First-principles data

| Crystal | Case | Method | Remark | Result |
|---|---|---|---|---|
| reaction CoCp(CO)* → Co(Cp)* + CO* on Si-terminated CoSi2(111) | - | rev-vdW-DF2 | this method missed its lab check | barrier height from the adsorbed reactant to the transition state 0.52 eV |
| Si3Ge (P-4m2) with P on 3.12% of the Ge sites (3.8×10²⁰ cm⁻³) | ordered alloy, periodic array of neutral dopants, at the undoped r2SCAN lattice, no spin-orbit coupling | r2SCAN | the same calculation in HSE06 missed its lab check | optical effective mass along the c axis (undoped host, rigid bands, same electron concentration) 0.362 mₑ; in-plane (⊥ c) electron optical mass for the rigid-band host at equal carrier concentration 0.479 mₑ |
| anatase (TiO2) | P interstitial defect (P_i), under the most favourable growth conditions for the dopant, Δμ_P = 0 eV relative to the elemental phase | r²SCAN with HSE06 band edges | a lower state may be missing; an unsure finite-size correction; not checked against measurements | defect formation energy at the valence band maximum (q = +5) -15.02 eV; defect formation energy with EF halfway between the VBM and CBM -5.94 eV |
| aqueous-phase [ReO2F2(OH)(H2O)] | distorted octahedral structure, 2S + 1 = 1 | ωB97M-V/SMD//B3LYP-D4 with no outer waters | - | E_HOMO -11.928 eV; orbital energy of the possibly diffuse LUMO -1.350 eV; implicit solvation energy -78.5 kJ/mol; dipole magnitude 7.02 D |
| gas-phase dissociative electron attachment e⁻ + Hf(MeCp)(NMe2) → Hf(MeCp)⁻ + NMe2 | - | ωB97M-V//ωB97X-D3(BJ) | not checked against measurements; a ground state's spin is unsure; spin-contaminated | thermochemical threshold Eth(0 K) 3.65 eV |
| the gas-phase oxidative addition Ir(acac)(cod) + HCl → IrH(acac)(cod)Cl | acac: acetylacetonate, cod: 1,5-cyclooctadiene | PBE0-D3(BJ)//ωB97X-D3(BJ) | the same calculation in ωB97M-V missed its lab check on transition metals' reaction enthalpies | reaction enthalpy ΔHr (298 K) -55.9 kJ/mol |
| amorphous InGaZnO4 generated with a cooling rate of 3 K/ps | Ga atom (bonded to 4 O; 2.53 Å from the defect) at interstitial H (charge -1; as a hydroxyl; nearest metals Ga at 2.4 Å, Zn at 2.5 Å, Ga at 2.5 Å, Zn at 2.7 Å and Zn at 2.8 Å) | HSE06 on r²SCAN geometries | such values missed their lab check; a learned potential made the glass; it may ionize in a larger cell; metals trap two of the electrons, and in HSE06 such forms are almost never as stable as charge +1; includes a lasting rearrangement of the glass | ⁷¹Ga quadrupolar coupling constant C_Q -18.7 MHz |
| gaseous IrF2⁺ | quintet, cation of: iridium difluoride | PBE0-D3(BJ)//ωB97X-D3(BJ) | the triplet is spin-contaminated, so the true gap may differ much | triplet–quintet electronic energy gap, E(triplet) − E(quintet) 0.38 eV |